First-principles data

crystal; system; method; remark; result
near-interface C dangling bond with three Si neighbours in SiO₂ on the polar 4H-SiC surfaces; 0.8 Å into the 4H-SiC from interface 2, the C face, (000-1), of 4H-SiC against SiO2, total charge 0, reaction: C• + HF → C-F + H; r2SCAN+rVV10; "one path at one site in one model; not checked against measurements"; "energy of the reaction-path starting point relative to the neutral dangling bond and HF at infinite separation -0.45 eV; apparent reaction barrier measured from the isolated neutral dangling bond and gaseous HF 2.67 eV; energy of the final state with respect to the neutral dangling bond plus free HF 2.07 eV; reaction energy referenced to isolated reactants, with the products fully separated 2.22 eV"
near-interface As dangling bond with two As-Ga back bonds in Al₂O₃/As-terminated GaAs(001); 0.7 Å into the GaAs from interface 1, the upper As-terminated (001) face of GaAs against Al2O3, total charge 0, reaction: among the atoms of As• + HF, a step that breaks As-As, O-Al and F-H and forms As-H, As-As and Al-F; r2SCAN+rVV10; "one path at one site in one model; may include a change elsewhere in the stack; the start was held apart, and is no minimum; not checked against measurements"; energy of the reaction-path starting point relative to the neutral dangling bond and HF at infinite separation -0.43 eV